DFT results

## bare Cu(111), Ge atom (in GeH3; bonded to 3 H, and to 3 Cu of the surface) of the adsorbed product of the step GeH4 → GeH3* + H*, coverage 1.14 per nm²
RPBE ΔSCF on r²SCAN+rVV10 geometries results
remark: not checked against measurements; a 3p hole stands in for the 3d one; the product may have lower forms
work-function-corrected Ge 3d5/2 binding energy shift vs. Ge with 4 bonded H neighbours in GeH4 vapour (Φ of the adsorbate-free surface added): -2.82 eV